Task: estimate the PBEsol result for Bi substituting for Ti in TiC2O6 (space group P21/c) (1 in 4) (remark: doubtful: the cell isn't fully relaxed).
Answer: net spin moment of the cell 1 μB and largest spin moment on one atom 0.093 μB

Task: estimate the TASK result for Si substituting for O ($\mathrm{Si_{O}}$) (next to 4 Ca) in Ca$_2$Nb$_2$O$_7$ (space group #227) (1/28 substitution) (remark: doubtful: the moment doesn't fit the electron count, so bands are partly filled on this k-mesh).
Answer: net spin moment of the cell 2.222 μB and largest spin moment on one atom 0.712 μB

Task: estimate the r²SCAN result for MgZn3S3Te (space group Pm).
Answer: lattice constant a 6.546 Å, lattice constant b 3.990 Å, lattice constant c 6.893 Å and β of the conventional cell 90.04 °

Q: What does PBEsol give for a (001)-oriented BaLa$_2$SnO$_6$ surface (space group #14) (17.4 Å thick film)?
A: The ionization potential is 3.93 eV.